HSE06@PBE gives a two-dimensional crystal of ordered Ga0.5Al0.5Te (#156) (2-layer) an electron affinity χ of 3.54 eV.

PBEsol predicts that Cu_Zr in ordered Hf0.5Zr0.5O2 (#115) (1 of 4 replaced) has a substitution energy E_sub of 11.54 eV.